1. NaY2InSe4 in C2/m: HSE06 calculated smallest valence-to-conduction band separation at the same k-point 1.93 eV